DFT results

BiInSbO6 [P42nm] was studied in DFT-HSE06, where its calculated band gap including spin-orbit coupling equals 0.00 eV.

Within DFT-HSE06, cubic AgBa4Sb3O12 [Im-3m] is found to have a calculated band gap including spin-orbit coupling of 1.23 eV.

Within DFT-HSE06, cubic AuLiPo [F-43m] is found to have a calculated band gap including spin-orbit coupling of 0.00 eV.

Within DFT-HSE06, monoclinic PtLaH5 [C2/c] is found to have a calculated band gap including spin-orbit coupling of 0.00 eV.

beta-AlAu2 was studied in DFT-r2SCAN, where its calculated band gap including spin-orbit coupling equals 0.00 eV. Experimentally, AlAu2 (phase not stated) has a band gap of 0 eV (metallic, no gap).

Within r²SCAN+rVV10, TiBi4 [P4/mcc] is found to have a calculated band gap including spin-orbit coupling of 0.00 eV.

Within DFT-HSE06, hexagonal Y2SbAs [P63/mmc] is found to have a calculated band gap including spin-orbit coupling of 0.00 eV.

cubic MoEuRa2O6 [Fm-3m] was studied in DFT-r2SCAN, where its calculated band gap including spin-orbit coupling equals 0.00 eV.

hexagonal SnZnBa [P63/mmc] was studied in DFT-r2SCAN, where its calculated band gap including spin-orbit coupling equals 0.00 eV.

Within DFT-r2SCAN, hexagonal Sn6Co6Sc [P6/mmm] is found to have a calculated band gap including spin-orbit coupling of 0.00 eV.

monoclinic Ni7Hf3P4 [C2/m] was studied in DFT-r2SCAN, where its calculated band gap including spin-orbit coupling equals 0.00 eV.

Within DFT-r2SCAN, monoclinic Sn3Pt2MgSr2 [Cm] is found to have a calculated band gap including spin-orbit coupling of 0.00 eV.

monoclinic AuPdSe4 [C2/m] was studied in DFT-r2SCAN, where its calculated band gap including spin-orbit coupling equals 0.00 eV.

Bi25FeO39 [R3] was studied in r²SCAN+U, where its calculated band gap including spin-orbit coupling equals 2.44 eV.

rhombohedral Pt3Pd3Rh [R-3] was studied in DFT-r2SCAN, where its calculated band gap including spin-orbit coupling equals 0.00 eV.

tetragonal Pt8Zr [I4/mmm] was studied in DFT-r2SCAN, where its calculated band gap including spin-orbit coupling equals 0.00 eV.

triclinic Fe5Bi4SrO15 [P1] was studied in DFT-HSE06, where its calculated band gap including spin-orbit coupling equals 1.05 eV.

Within DFT-r2SCAN, monoclinic NbTaAs4 [Cm] is found to have a calculated band gap including spin-orbit coupling of 0.00 eV.

orthorhombic Sn3Rh4Sr2 [Cmce] was studied in DFT-r2SCAN, where its calculated band gap including spin-orbit coupling equals 0.00 eV.

Within DFT-HSE06, trigonal Rh2PtTe6 [P-31m] is found to have a calculated band gap including spin-orbit coupling of 0.00 eV.

Within DFT-r2SCAN, SrZn3Sn3 [R-3m] is found to have a calculated band gap including spin-orbit coupling of 0.00 eV.

tetragonal PuAg2CaS4 [I-4m2] was studied in DFT-r2SCAN, where its calculated band gap including spin-orbit coupling equals 0.00 eV.

Within r²SCAN+rVV10, monoclinic Co2Te3Se [C2/m] is found to have a calculated band gap including spin-orbit coupling of 0.00 eV.

Within DFT-r2SCAN, tetragonal RuSnSr3O7 [I4mm] is found to have a calculated band gap including spin-orbit coupling of 0.00 eV.

Within r²SCAN+rVV10, tetragonal Bi3La7N2 [I4/mmm] is found to have a calculated band gap including spin-orbit coupling of 0.00 eV.

Within DFT-HSE06, orthorhombic tantalum nickel selenide is found to have a calculated band gap including spin-orbit coupling of 0.00 eV.

monoclinic Al2Au2Pd3 [C2/m] was studied in DFT-r2SCAN, where its calculated band gap including spin-orbit coupling equals 0.00 eV.

tetragonal Cu4La4O4SeS3 [P4mm] was studied in DFT-HSE06, where its calculated band gap including spin-orbit coupling equals 2.84 eV.

Within r²SCAN+rVV10, orthorhombic Ta3MnSe8 [Imm2] is found to have a calculated band gap including spin-orbit coupling of 0.00 eV.

Within DFT-r2SCAN, monoclinic AuY6Se5 [C2/m] is found to have a calculated band gap including spin-orbit coupling of 0.00 eV.

Within DFT-HSE06, triclinic Au3SrSb2 [P-1] is found to have a calculated band gap including spin-orbit coupling of 0.00 eV.

monoclinic AuBa2N2 [C2/c] was studied in DFT-r2SCAN, where its calculated band gap including spin-orbit coupling equals 0.00 eV.